First-principles data

OBO* dissociation to BO* + O* at the (110) surface of molybdenum was studied in RPBE//rev-vdW-DF2, where its activation barrier from the adsorbed reactant equals 0.63 eV.